Calculated properties

Calculations on Pt9FeTi2 (P4/mmm) with optB88-vdW (remark: not the ground state) yield a net magnetization of 0.40 μ_B/atom.

With rev-vdW-DF2, we obtain for ZrNb2MoS8 (Imm2) a density of states within about 0.4 eV of the Fermi energy of 0.651 states/eV per atom.

Calculations on Zn2SnCdTe4 (I-4) ((001) biaxial strain, ε∥ = +1.5%, ε⊥ = 0) with r2SCAN yield an E(ε) − E(0) of 3.808 meV/atom and a direction-averaged in-plane stress σip (positive for tension) of 1.249 GPa.

With MACE-MPA-0 (machine-learned potential), we obtain for GaAuO2 (P6_3/mmc) a lowest zone-center optical phonon frequency (negative if imaginary) of 50.60 cm⁻¹.